Simulation summary

- Si₃GeSn₂ (I4̄m2, no. 119), +3% biaxial strain in the (001) plane: GFN1-xTB (tight binding) energy relative to the unstrained cell 11.30 meV/atom, mean in-plane stress, positive in tension 2.257 GPa